DFT results

I_S-doped cubic ZnS (F-43m) at 3.12% S-site occupancy (8.0×10^20 cm^-3), ordered neutral dopants, r2SCAN lattice parameters of the pristine host, site symmetry -43m by r²SCAN (remark: not checked against measurements) -> mean nearest-neighbor distance of I 2.743 Å, displacement of I from the lattice site 0.00 Å, mean nearest-neighbor distance of the replaced atom in the undoped host 2.334 Å